Simulation summary

Q: What does r²SCAN+D3(BJ)-ATM give for monoclinic YSeO3F in P21/m (-0.75% strain applied along the [100] axis)?
A: The atomic volume is 16 Å³/atom.

Q: What does BEEF-vdW give for orthorhombic GaAl2BAs4 in Pmm2?
A: The atomic volume is 21 Å³/atom.

Q: What does r²SCAN+D3(BJ) give for monoclinic BiSbSeTe2 in P2/m?
A: The average bond length from Sb to its 6 closest atoms is 3.011 Å and the average bond length from Bi to its 6 closest atoms is 3.050 Å.

Q: What does GGA-PBEsol give for orthorhombic Ti4Ru3Cu in Pmmm?
A: The density of states N(E) averaged over approximately EF ± 0.2 eV is 0.624 states/eV per atom, the GH is 74.59 GPa, the Young's modulus (Voigt–Reuss–Hill average) is 199.8 GPa, the νH is 0.340, the longitudinal sound velocity vl (polycrystalline) is 6.111 km s⁻¹ and the shear sound speed (polycrystalline) is 3.012 km s⁻¹.

Q: What does GGA-PBEsol give for tetragonal PdRhIn2 in P4/mmm?
A: The Debye characteristic temperature from elastic data is 245.9 K.

Task: estimate the optB88-vdW result for tetragonal NaLi2AgI4 in I-42m (remark: doubtful).
Answer: hole effective mass (harmonic mean over directions) 1.060 m_e

Task: estimate the HSE result for trigonal NaLiZrF6 in P312.
Answer: softest optical mode frequency at q = 0 (negative if unstable) 98.38 cm^-1

Task: estimate the r²SCAN result for trigonal BaAg2S2 in P-3m1.
Answer: c33 95.60 GPa, c44 12.76 GPa, νH 0.343, longitudinal sound velocity vl (polycrystalline) 3.772 km s⁻¹, shear sound speed (polycrystalline) 1.844 km s⁻¹ and Debye characteristic temperature from elastic data 213.6 K

Task: estimate the r²SCAN result for rhombohedral Ba2IrCu in R3m (under biaxial strain of +1.5% in the (0001) plane).
Answer: density of states N(E) averaged over approximately EF ± 0.2 eV 0.479 states/eV per atom, average band velocity magnitude at EF 2.666 10⁵ m/s, E_strain 4.550 meV per atom and average in-plane normal stress (+ tensile, − compressive) 1.337 GPa

Task: estimate the MACE-MPA-0 (machine-learned potential) result for orthorhombic BeHgCdTe3 in Imm2.
Answer: incompressibility 43 GPa

Task: estimate the rVV10 result for rhombohedral Ge2BiSbSe5 in R3m.
Answer: GH 13.64 GPa, Young's modulus (Voigt–Reuss–Hill average) 36.29 GPa, c11 72.10 GPa, c12 29.00 GPa, c13 21.66 GPa and c33 43.83 GPa

Task: estimate the r²SCAN+D3(BJ) result for cubic CaAgSb in F-43m.
Answer: formation enthalpy -0.8 eV atom⁻¹